Simulation summary

Co3 Pt1 Si4 (#146) / AM05 / density of states within about 0.2 eV of the Fermi level: 0.441 states/eV per atom
Hg1 Nb1 (#51) / PBE / density of states within about 0.2 eV of the Fermi level: 0.864 states/eV per atom / mean Fermi velocity: 3.209 10⁵ m/s